Computed values

Within r²SCAN, BaCuScS3 in Cmcm is found to have a field gradient Vzz (Ba) of 4.55 ×10²¹ V/m², a field gradient's asymmetry (Ba) of 0.76, a quadrupole coupling size (Ba) of 25.9 MHz, a highest NQR line (Ba) of 14.2 MHz, a field gradient Vzz (Cu) of -0.82 ×10²¹ V/m² and a field gradient's asymmetry (Cu) of 0.36.

Within r²SCAN, Ni2Pt in Cmcm is found to have a net moment of 0.7 μB per atom.

Within r²SCAN, Sr2Au6ZnSi in R-3m is found to have a plasma frequency of 4.66 eV, a rms Fermi velocity of 7.25 ×10⁵ m/s, a resistivity times mean free path of 17.0 ×10⁻¹⁶ Ω m², a lowest plasma frequency of 3.83 eV, a highest plasma frequency of 5.02 eV and a resistivity times mean free path along best axis of 15.2 ×10⁻¹⁶ Ω m².

Na4Ce3NpS8 in R-3m was studied in r²SCAN, where its net moment equals 0.4 μB per atom.